crystal & space group & system & functional & remark & result \\
\hline
orthorhombic Mo₃B₄ & Immm & - & DFT (LDA) & doubtful: it includes the strain energy of another functional's geometry & formation energy per atom -0.5 eV per atom \\
tetragonal Ti₄FeCo₃ & P4/mmm & - & EAM (force field) & - & Voigt–Reuss–Hill shear modulus 37.40 GPa; Hill Young's modulus E_H 102.5 GPa; elastic tensor component C11 143.9 GPa; elastic tensor component C12 125.9 GPa; elastic tensor component C13 126.8 GPa; elastic tensor component C33 141.6 GPa \\
HBr phase III & Cmc21 & +2.4% biaxial strain in the (001) plane, other dimensions held & PBEsol+D3(BJ) & - & computed band gap E_g 4.8 eV \\
cubic Hf₄IrRh₃As₄ & P-43m & - & DFT (LDA) & - & directional harmonic mean hole mass ⟨1/m_h*⟩⁻¹ 0.219 m0 \\
orthorhombic ordered MnCl₀.₅I₂.₅ & Amm2 & - & r²SCAN+rVV10 & - & mean atomic volume 33 A^3/atom \\
orthorhombic Rh₃Au & Cmmm & - & RPA@r²SCAN & - & formation energy per atom 0.2 eV per atom \\
rhombohedral KHI₂ & R-3m & - & DFT-PBEsol & - & formation energy per atom -0.9 eV per atom \\
trigonal Zn₂PbS₃ & P-3m1 & - & SCAN & doubtful: the gap is so narrow that the bands may be inverted & directional harmonic mean hole mass ⟨1/m_h*⟩⁻¹ 0.402 m0 \\
MgCdZn2S4 & I-42m & +0.75% biaxial strain in the (001) plane & DFT-r2SCAN & - & mean atomic volume 22 A^3/atom \\
rhombohedral La₅Y₃Sb₈ & R-3m & +0.75% biaxial strain in the (0001) plane & PET-OMAD-S (machine-learned potential) & - & mean atomic volume 32 A^3/atom \\
rhombohedral La₂Ni₁₇ & R-3m & - & DFT-r2SCAN & - & density of states N(E) averaged over approximately E_F ± 0.4 eV 1.060 states/eV per atom; spin polarization near the Fermi level -66.39 %; largest atomic spin magnetic moment 0.566 Bohr magnetons \\
hexagonal Ti₂ZrRuN₄ & P-6m2 & at 9 GPa & DFT-HSE06 & doubtful: the cell isn't fully relaxed & mean atomic volume 10 A^3/atom \\